Computed values

titanium-doped Hf0.5Zr0.5O2, monoclinic P21/c polymorph, 6.25% cation-site doping, clamped to the polar phase's (111) plane at +3% biaxial strain, in its own lowest orientation, one quasi-random Hf15Zr15Ti2O64 cell by r²SCAN+rVV10 -> crystal density 7.961 g/cm^3, effective IR-active phonon frequency 327 cm^-1
Mo3Si (space group Pm-3n), Si randomly substituted for Mo, 3.1 per 100 lattice sites, or 4% of the Mo sites by PBEsol -> crystal density 8.97 g/cm^3, (V − V_perfect)/V_perfect at equal number of lattice sites (uncertainty ≥ 0.5 pp) -0.2 %
oxygen-deficient m-Hf0.5Zr0.5O2, S.G. P21/c, 1.56% of the oxygen sublattice vacant without charge compensation, clamped to the polar phase's (111) plane at -2% biaxial strain, in its own lowest orientation, one quasi-random Hf16Zr16O63 cell by r²SCAN+rVV10 (remark: the monoclinic phase is strongly distorted) -> crystal density 8.017 g/cm^3, effective IR-active phonon frequency 321 cm^-1
NiSi2 (space group Fm-3m), B randomly substituted for Si, 12.1 per 100 lattice sites, or 18% of the Si sites by PBEsol -> crystal density 4.99 g/cm^3, (V − V_perfect)/V_perfect at equal number of lattice sites (uncertainty ≥ 0.5 pp) -7.7 %
Ti (space group P63/mmc), B atoms randomly occupying interstitial sites, 6.2 per 100 lattice sites by PBEsol -> crystal density 4.69 g/cm^3, (V − V_perfect)/V_perfect at equal number of lattice sites (uncertainty ≥ 0.5 pp) 2.7 %
HfO2:Ti (Pca2₁, Ti on 6.25% of cation sites), (111) film at +3% biaxial strain, one quasi-random Hf30Ti2O64 cell by r²SCAN+rVV10 -> crystal density 9.866 g/cm^3, effective IR-active phonon frequency 255 cm^-1
Al2Cu (space group I4/mcm), H atoms randomly occupying interstitial sites, 11.9 per 100 lattice sites by PBEsol -> crystal density 4.34 g/cm^3, (V − V_perfect)/V_perfect at equal number of lattice sites (uncertainty ≥ 0.5 pp) 3.8 %
P21/c ZrO2 with 9.38% of the cations replaced by Ba, charge-balanced by O vacancies at 4.69% site concentration, stress-free, one quasi-random Zr29Ba3O61 cell by r²SCAN+rVV10 -> crystal density 5.795 g/cm^3, effective IR-active phonon frequency 324 cm^-1
polar orthorhombic (Pca21) HfO2 with Sr on 6.25% of the cation sites and compensating vacancies on 3.12% of the O sites, (111) film at -2% biaxial strain, one quasi-random Hf30Sr2O62 cell by r²SCAN+rVV10 -> crystal density 10.257 g/cm^3, effective IR-active phonon frequency 300 cm^-1
W2N (space group I41/amd), randomly placed N vacancies, 12.0 per 100 lattice sites, or 36% of the N sites by PBEsol -> crystal density 18.3 g/cm^3, (V − V_perfect)/V_perfect at equal number of lattice sites (uncertainty ≥ 0.5 pp) -3.8 %
amorphous Ir35Si65 (a-Ir35Si65), melt-quenched by PBEsol (remark: a learned potential made the glass) -> volumetric mass density 9.31 g/cm^3
polar orthorhombic (Pca21) ZrO2 with Ce on 18.8% of the cation sites, stress-free, one quasi-random Zr26Ce6O64 cell by r²SCAN+rVV10 -> crystal density 6.218 g/cm^3, effective IR-active phonon frequency 270 cm^-1